GGA-PBEsol gives Nb4CN2 in I4/mmm an average DOS within approximately ±0.2 eV of the Fermi level of 0.469 states/eV per atom.
r2SCAN meta-GGA gives ordered Hf$_{0.5}$Ti$_{0.5}$N in P4/mmm an average DOS within approximately ±0.2 eV of the Fermi level of 0.389 states/eV per atom and a mean Fermi velocity ⟨v$_F$⟩ of 7.749 10⁵ m/s.
rSCAN predicts that CaIn2Si2 in P4mm (-1% biaxial strain in the (001) plane) (remark: doubtful) has an average DOS within approximately ±0.2 eV of the Fermi level of 0.135 states/eV per atom.
vdW-DF-cx gives Li3In2 in P-3m1 (on the lattice of Au3In2) (remark: doubtful) an average DOS within approximately ±0.2 eV of the Fermi level of 0.324 states/eV per atom.
GGA-PBE predicts that RuFe in Pm-3m has an average DOS within approximately ±0.2 eV of the Fermi level of 1.390 states/eV per atom, a mean Fermi velocity ⟨v$_F$⟩ of 3.759 10⁵ m/s, a DOS spin polarization near E$_F$ of -12.54 %, a Hill shear modulus of 93.96 GPa, a VRH Young's modulus of 246.2 GPa and a C11 of 276.9 GPa.
RPBE+SOC gives MoAl3 in I4/mmm an average DOS within approximately ±0.2 eV of the Fermi level of 0.780 states/eV per atom and a mean Fermi velocity ⟨v$_F$⟩ of 3.026 10⁵ m/s.
r2SCAN+rVV10 predicts that Pb$_2$CuN$_2$ in I4/mmm (remark: doubtful) has an average DOS within approximately ±0.2 eV of the Fermi level of 0.303 states/eV per atom.
DFT-LDA predicts that In$_2$SbBi in P4mm has an average DOS within approximately ±0.2 eV of the Fermi level of 0.291 states/eV per atom and a mean Fermi velocity ⟨v$_F$⟩ of 6.439 10⁵ m/s.